According to rev-vdW-DF2, an ordered monolayer of the phosphonic acid C11H26NO3P (R-PO(OH)2 → RPO3H* + H*, R = 11-aminoundecyl, H* on a surface anion) on clean (001) surface of monoclinic WO3 (Γ = 3.69 molecules nm⁻², 2/cell) (remark: this kind of calculation missed its lab check; protons moved, so the layer isn't quite the equation's product) has a SAM thickness (uncoated surface's top atom to molecules' top atom, H atoms excluded) of 11.3 Å.
At the r2SCAN+rVV10 level, the reaction Si(SiH3)4(g) → Si(SiH3)3* + SiH3* (dissociative adsorption) at two bonded surface atoms (bare Si and bare Si) on otherwise H-terminated Si(110) (slab area 1.25 nm² per cell) (remark: not checked against measurements) shows a pre-reaction adsorption energy (negative = energetically favorable) of -0.70 eV and a relative energy of the product (non-interacting reactants taken as zero) of -2.34 eV.
According to r2SCAN on HSE06 geometries, the point defect B_N in zinc-blende BN (charge -1, spin 1/2, about C3v symmetry, nucleus: B with 3 N at 1.55 Å and 1 B at 1.73 Å, 1.73 Å from the atom with the most spin) has a ¹¹B quadrupolar coupling constant CQ of 0.00 MHz and a site spin magnetisation (Voronoi-cell integration) of 0.314 electrons.
According to r2SCAN+rVV10, enol-Hacac/Ru(10-10) (clean surface) (intact molecule, surface coverage 1.09 nm^-2) has an adsorbate net charge from Bader analysis of -0.73 e and a change in surface work function due to the adsorbate of -0.87 eV.
According to r2SCAN, the point defect Ir_Ga in α-Ga2O3 [No. 167] (remark: the spin is unsure) has a no. of unpaired electrons for defect charge +3 of 3, a no. of unpaired electrons for defect charge +2 of 2, a no. of unpaired electrons for defect charge +1 of 1, a no. of unpaired electrons for defect charge 0 of 0.0, an Ir site-projected magnetic moment inside the PAW augmentation sphere, defect charge +3 of 1.48 Bohr magnetons and an Ir site-projected magnetic moment inside the PAW augmentation sphere, defect charge +2 of 1.16 Bohr magnetons.
At the r2SCAN level, a nearest-neighbor Nb_W–V_S pair in tungstenite (WS2) [No. 194] (2H phase, at the experimental lattice parameters, q = -1) shows an average Bader charge of 2 W atoms 2.5 Å from the defect center of 1.08 e, an average Bader charge of 2 S atoms 2.5 Å from the defect center of -0.76 e, a QTAIM charge of a single S atom 2.6 Å away from the defect centre of -0.75 e, an average Bader charge of 2 S atoms 3.3 Å from the defect center of -0.72 e, an average Bader charge of 2 W atoms 3.4 Å from the defect center of 1.32 e and an average Bader charge of 2 S atoms 3.4 Å from the defect center of -0.72 e.
According to HSE06, F on N's site next to F on N's site in wurtzite GaN [P63mc] (charge +1, spin 1/2, about C1 symmetry, nucleus: Ga with 3 N at 1.97 to 1.99 Å and 1 Ga at 2.51 Å, 3.13 Å from the atom with the most spin) (remark: this charge is never the stable one; the sign means little, as η is near 1) has an e²qQ/h for ⁶⁹Ga of 20.3 MHz and an asymmetry parameter of the electric-field-gradient (EFG) tensor of 0.96.
At the transition-state theory with Eckart tunneling on ωB97M-V//ωB97X-D3(BJ) level, the gas-phase protolysis Co(CH2CHCH2)(CO)3 + CH3CH(CH3)OH → Co(CH3CH(CH3)O)(CO)3 + CH3CHCH2 (remark: this method missed its lab check on rates; needs a change of spin, so may be far slower; another path, which needs no crossing of spins, may set the rate) shows a base-10 logarithm of the bimolecular rate constant in cm³ molecule⁻¹ s⁻¹ for the triplet path at 100 °C in the high-pressure limit of -27.1, a base-10 logarithm of the bimolecular rate constant in cm³ molecule⁻¹ s⁻¹ for the triplet path at 200 °C in the high-pressure limit of -24.4, a base-10 logarithm of the bimolecular rate constant in cm³ molecule⁻¹ s⁻¹ for the triplet path at 300 °C in the high-pressure limit of -22.5 and a base-10 logarithm of the bimolecular rate constant in cm³ molecule⁻¹ s⁻¹ for the triplet path at 400 °C in the high-pressure limit of -21.2.
According to transition-state theory on ωB97M-V//PBE0-D3(BJ), the gas-phase reaction Cu(Me-amd)2 + H2O → Cu(OH)(Me-amd) + HMe-amd (Me-amd: N,N'-dimethylacetamidinato) (remark: not checked against measurements; the saddle lies below the separated products; the reactants first form a complex; the barrier from the reactants' complex may be much higher) has a log10 k_eff (s⁻¹) per molecule at 100 Pa co-reactant pressure and 200 °C of 2.4, a log10 k_eff (s⁻¹) per molecule at 100 Pa co-reactant pressure and 300 °C of 2.5 and a log10 k_eff (s⁻¹) per molecule at 100 Pa co-reactant pressure and 400 °C of 2.5.
According to B2GP-PLYP-D3(BJ)//ωB97X-D3(BJ), gaseous Ru(CO)4(NCMe) (name: (acetonitrile)tetracarbonylruthenium) (remark: not checked against measurements; the ion may have a lower form) has an electron affinity (adiabatic, anion in loosely held pieces) of 1.50 eV.
At the r2SCAN on HSE06 geometries level, a nearest-neighbor O_P–S_P pair in 3C-GaP (+1 charge state, S = 1/2, symmetry close to Cs) (remark: this charge is never the stable one) shows a spin population summed over all Ga atoms of 0.56 electrons, a spin population summed over all O atoms of 0.10 electrons, a spin population summed over all P atoms of 0.28 electrons and a spin population summed over all S atoms of 0.06 electrons.
According to r2SCAN+rVV10, the reaction Si-C + CH3OH → Si-OCH3 + H-C of one molecule with one Si-C bond in amorphous SiOCN with 11% H (modelled as Si40O40N18C10H14) (lowest found in a search over such bonds) (remark: this method missed its lab check on reaction energies; the glass is a bond-switching model) has an energy of reaction from the separated gas molecule and glass, negative when energetically favored of -3.23 eV.
At the r2SCAN ΔSCF on r2SCAN+rVV10 geometries level, an N atom (in C4H10N; bonded to 2 C, and to Si and Ti of the surface) of reacted Ta(NtBu)(NEt2)3 (split into C12H29N3Ta (on Si and Ti) and C4H10N (on Si and Ti)) on bare C54-phase TiSi2(001) (adsorption density 0.64 nm⁻²) (remark: not checked against measurements; the thin slab distorts; the surface is metastable, as it has a lower form; other products may be lower) shows a core-level N 1s binding-energy shift (relative to N bonded to 2 C and Ta in gaseous Ta(NtBu)(NEt2)3, after adding the adsorbate-free surface's work function) of -0.44 eV.
According to HSE06, single hydrogen atom at an oxygen vacancy site in amorphous In-Sn-Zn oxide, cation ratio In:Sn:Zn = 4:1:1 (remark: a learned potential made the glass; not checked against measurements) has a reaction energy per H for filling the vacancy with H from H2(g), standard deviation over sites (q = 0 empty, q = +1 filled, EF at CBM) of 0.29 eV and a reaction energy per H for filling the vacancy with H from H2(g), standard deviation over sites (q = +2 empty, q = +1 filled, EF at CBM) of 0.47 eV.
At the CCSD(T)//ωB97X-D3(BJ) level, the gas-phase dissociative ionization e⁻ + GeMe3(NSi2H6) → GeMe3⁺ + NSi2H6 + 2 e⁻ (remark: not checked against measurements) shows a thermodynamic threshold energy at 0 K of 10.65 eV.
According to r2SCAN, an O vacancy near the interface of amorphous SiO2 on β-Ga2O3(-201) (6.1 Å into the β-Ga2O3 from interface 1, at a site bonded to 4 Ga) (remark: one site in one model; not converged with the cell's size; the same calculation in HSE06 missed its lab check) has an effective electron correlation energy, U_eff, of the defect in charge state +1 of -0.90 eV.
According to r2SCAN+rVV10, the etch step ClF3(g) → ClF2 (on 1 O) + F (on 1 Ge) (ClF3 breaking its Cl-F bond) on bare (110) surface of rutile GeO2 (supercell cross-section 1.07 nm²) (remark: sensitive to the slab's thickness; charges from the smooth valence density) has a sum of the Bader charges of the atoms from the gas phase (products adsorbed) of -0.23 e.
According to r2SCAN with HSE06 band edges, the point defect Ir_Nb in B-Nb2O5 [No. 15] has a zero-phonon line (ZPL) for electron capture at q = +1 of 2.13 eV, a relaxation energy for electron capture in charge state +1 of 0.60 eV, an average phonon energy for electron capture in charge state +1 of 80 meV, a Huang–Rhys factor (lower bound) for electron capture in the +1 charge state of 7.6, a classical barrier for nonradiative electron capture in the +1 charge state of 0.96 eV and an emission FWHM at 300 K for electron capture in charge state +1 of 0.54 eV.
At the rev-vdW-DF2//r2SCAN+rVV10 level, the reaction Zn(OCH3)* + F* + CH3OH(g) → Zn(OCH3)2* + HF(g) at the added Zn atom (originally bonded to 5 F) on (110) ZnF2 with one additional ZnF2 unit (1.65 nm^2 surface supercell) (remark: not checked against measurements) shows a reaction energy of ligand uptake of 0.11 eV.
At the r2SCAN level, the point defect Mo_i in Al3InAs4 [No. 215] (chemically ordered alloy) (remark: the spin is unsure; a lower state may be missing) shows a Mo site-projected magnetic moment inside the PAW augmentation sphere, defect charge +1 of 0.73 Bohr magnetons.
At the ωB97X-D3(BJ) level, the gas-phase ligand exchange Mo(CH2CHCH2)4 + AlH3 → MoH(CH2CHCH2)3 + AlH2(CH2CHCH2) shows a Mo–H internuclear separation for the new bond in the first-listed product of 1.68 Å, a MBO of the newly formed Mo–H bond in product 1 of 0.90, a Hirshfeld stockholder charge on the first product's molybdenum atom of 0.49 e, an Al-C distance (new bond, second product) of 2.01 Å, a Mayer bond order (MBO) of the newly formed Al–C bond in the second product of 1.56 and a q_Hirshfeld(Al) in product 2 of 0.39 e.
At the PBEsol on r2SCAN geometries level, the point defect Cu_Pt in Al2Pt [No. 225] (remark: not checked against measurements) shows a heat of solution of copper (references: bulk Cu and bulk Pt) of 2.04 eV.
According to RPBE//r2SCAN+rVV10, the etch step (*N)2(*NH)SiF + HF(g) → (*N)2SiF2···*NH2 (HF adding across the Si-N back bond (to *NH), with a neighbouring group of the surface as the proton's relay) on β-Si3N4(0001) with surface densities of 6.0 NH2/nm² and 6.0 NH/nm² (1.50 nm^2 surface supercell) (remark: r2SCAN+rVV10 missed its lab check on barriers; a higher saddle may lie on the way; other bonds change too) has a forward activation barrier starting from the adsorbed reactant of 1.53 eV and a transition state energy with respect to the separated reactants of 1.13 eV.
According to HSE06 ΔSCF on r2SCAN geometries, Ga on Al's site next to Hf on Al's site in alpha-Al2O3 [R-3c] (charge -1, atom: Hf with 6 O at 2.03 to 2.17 Å and 1 Ga at 2.52 Å, part of the defect) (remark: such values missed their lab check, which had only other elements; the frozen core may make Hf's shifts 10 to 20% too large) has a Hf 4f core-level binding energy shift relative to substitutional Hf on the Al site in charge state +1 of -3.03 eV.